When orthorhombic MgSe [No. 63] is calculated with r²SCAN+rVV10, the energy of formation is -1.4 eV per atom. When MgSe (rocksalt, Fm-3m) is measured, the formation enthalpy is -272.3 kJ/mol (298 K).
We ran DFT-r2SCAN on Mn4GeSi3 [Pm] and found that its bulk modulus is 91 GPa.
We ran Boltzmann equation in the hybrid HSE06 on 3R-ScCuO₂ (temperature: 300, grain: 20) and found that its mean lattice thermal conductivity at 300 K by the Boltzmann equation in HSE06 is 32.30 W/(m K), its lattice thermal conductivity in its worst direction at 300 K by the Boltzmann equation in HSE06 is 24.91 W/(m K), its ratio of the best direction's lattice thermal conductivity to the worst's at 300 K by the Boltzmann equation in HSE06 is 1.89, its mean width of the phonons, as a share of their frequency, at 300 K by the Boltzmann equation in HSE06 is 1.18 %, its share of the lattice thermal conductivity that is tunnelling between modes at 300 K by the Boltzmann equation in HSE06 is 0.46 % and its mean lattice thermal conductivity in HSE06 at 300 K in grains of 20 nm is 8.6 W/(m K).
When orthorhombic IrP₂ [No. 43] is calculated with DFT-r2SCAN, the energy of formation is -0.8 eV per atom.
We ran r²SCAN+rVV10 on orthorhombic Hg₂PoSe [No. 65] and found that its density is 8.16 g/cm³, its energy above competing phases is 85 meV/atom, its cohesive energy is 1.72 eV/atom and its states at Fermi level is 0.02 per eV per atom.
We ran DFT-r2SCAN on cubic Be₆GeSi₄O₁₂ [No. 217] and found that its density is 3.14 g/cm³ and its cohesive energy is 6.16 eV/atom.
When CaTi2O4 [Cmcm] is calculated with r²SCAN+U, the shear modulus is 98 GPa and the Young's modulus is 247 GPa.
When monoclinic HBO₂ [No. 9] is calculated with DFT-r2SCAN (remark: without LO-TO splitting), the top optical phonon is 3270 cm⁻¹.
We ran DFT-HSE06 on monoclinic Sc₂Si₄O₁₁ [No. 15] and found that its theoretical band gap is 6.6 eV.
We ran DFT-PBEsol on tetragonal BeB₂S₄ [No. 82] and found that its density is 2.74 g/cm³ and its energy above competing phases is -26 meV/atom.
We ran r²SCAN+U, with HSE06's ε∞ on spinel Fe₂ZnO₄ and found that its highest vibration at Γ, with the longitudinal shift is 662 cm⁻¹.
When RbTaTeO6 [Imma] is calculated with DFT-r2SCAN, the electronic permittivity by r2SCAN is 3.74.
When orthorhombic Ga₂Er₁₁Si₁₀ [No. 71] is calculated with r²SCAN+rVV10, the density is 7.92 g/cm³, the energy above competing phases is 11 meV/atom and the states at Fermi level is 0.46 per eV per atom.
When triclinic Al₅Mg₆CsTe₁₄ [No. 1] is calculated with DFT-r2SCAN, the energy above competing phases is -5 meV/atom.
We ran DFT-HSE06 on chalcopyrite BeGeAs₂ and found that its theoretical band gap is 1.3 eV.
When gamma-Y₂Si₂O₇ is calculated with DFT-r2SCAN, the bulk modulus is 143 GPa. Experiment gives Y2Si2O7 (P21/c) a bulk modulus of 112 GPa (γ, ceramic).